Computed values

crystal & space group & system & theory & remark & result \\
\hline
Ni3 Pb1 & No. 221 & using the Pt$_3$Pb cell parameters & HISS & - & average DOS within approximately ±0.2 eV of the Fermi level 0.211 states/eV per atom; spin polarisation near the Fermi level 46.58 %; maximum local spin moment 0.782 Bohr magnetons \\
Co2 Hf1 Si2 & No. 139 & (110)-plane biaxial strain: -2% & HLE17 & - & average DOS within approximately ±0.2 eV of the Fermi level 0.570 states/eV per atom \\
Ru5 V2 W1 & No. 42 & - & hybrid DFT (HSE06) & - & average DOS within approximately ±0.2 eV of the Fermi level 0.672 states/eV per atom \\
Ag2 Sb1 Ti1 & No. 123 & - & DFT (LDA) & - & average DOS within approximately ±0.2 eV of the Fermi level 0.633 states/eV per atom; Fermi-surface average of v$_F$ 3.594 10⁵ m/s \\
Al2 Pt3 Sr1 & No. 191 & - & DFT (PBEsol) & - & average DOS within approximately ±0.2 eV of the Fermi level 0.279 states/eV per atom \\
Hf3 N4 Ta1 & No. 25 & - & r2SCAN+D3(BJ)-ATM & - & average DOS within approximately ±0.2 eV of the Fermi level 0.309 states/eV per atom \\
Hf2 Se3 Te3 Ti1 & No. 156 & - & DFT (LDA) & - & average DOS within approximately ±0.2 eV of the Fermi level 0.302 states/eV per atom \\
Ni3 W1 & No. 194 & using the WIr$_3$ cell parameters & hybrid DFT (HSE06) & doubtful & average DOS within approximately ±0.2 eV of the Fermi level 0.473 states/eV per atom \\
hcp Hf & P63/mmc & +1% biaxial strain in the (10-10) plane, other dimensions held & HSEsol & - & average DOS within approximately ±0.2 eV of the Fermi level 0.499 states/eV per atom; Fermi-surface average of v$_F$ 5.430 10⁵ m/s; E$_{strained}$ − E$_{unstrained}$ 3.423 meV atom⁻¹; average in-plane normal stress (+ tensile, − compressive) 2.505 GPa \\
BaLaZn2Ge2 & P-3m1 & - & DFT (PBEsol) & - & average DOS within approximately ±0.2 eV of the Fermi level 0.610 states/eV per atom; shear modulus (VRH average) 40.97 GPa; modulus of elasticity (Hill average) 100.1 GPa; C$_{11}$ 132.2 GPa; C$_{12}$ 31.27 GPa; C$_{13}$ 32.93 GPa \\
Au & No. 166 & - & WC & - & average DOS within approximately ±0.2 eV of the Fermi level 0.295 states/eV per atom \\
Ag1 Co2 Ru1 & No. 156 & - & OFR2 & - & average DOS within approximately ±0.2 eV of the Fermi level 0.879 states/eV per atom; Fermi-surface average of v$_F$ 3.241 10⁵ m/s; spin polarisation near the Fermi level -11.22 %; maximum local spin moment 1.761 Bohr magnetons \\
Ba1 Fe1 P2 Rh1 & No. 119 & uniaxially strained by +1% along [001], zero transverse strain & hybrid DFT (HSE06) & - & average DOS within approximately ±0.2 eV of the Fermi level 0.252 states/eV per atom; E$_{strained}$ − E$_{unstrained}$ 0.759 meV atom⁻¹; σ (uniaxial, tension positive) 1.283 GPa \\
Al1 Pd1 & No. 198 & (001)-plane biaxial strain: +2% & vdW-DF-cx & - & average DOS within approximately ±0.2 eV of the Fermi level 0.267 states/eV per atom; E$_{strained}$ − E$_{unstrained}$ 9.181 meV atom⁻¹; average in-plane normal stress (+ tensile, − compressive) 5.051 GPa \\
Si1 Ta1 V1 & No. 129 & - & PBEsol+SOC & - & average DOS within approximately ±0.2 eV of the Fermi level 0.782 states/eV per atom \\
Ga3 Pt1 Sr1 & No. 107 & - & DFT (PBEsol) & - & average DOS within approximately ±0.2 eV of the Fermi level 0.412 states/eV per atom; shear modulus (VRH average) 32.03 GPa; modulus of elasticity (Hill average) 84.46 GPa; C$_{11}$ 118.5 GPa; C$_{12}$ 36.65 GPa; C$_{13}$ 67.01 GPa \\